Computed values

single hafnium atom on free-standing graphene with a divacancy whose 4 rim atoms alternate N, O, N, ..., at the energy maximum along the penetration reaction coordinate
functional: r2SCAN+rVV10
remark: the spin state depends on the k-mesh
site-projected moment of Hf (Hirshfeld scheme): 0.87 μ_B
total magnetic moment: 1 μ_B